Simulation summary

Formula & Symmetry & Method & ΔE$_{mix}$ vs. I-42d CdGeP$_2$ and I-42d CdGeAs$_2$ [meV/atom] \\
\hline
CdGeAsP & I2$_1$2$_1$2$_1$ & MACE-MPA-0 (machine-learned potential) & 5.653 \\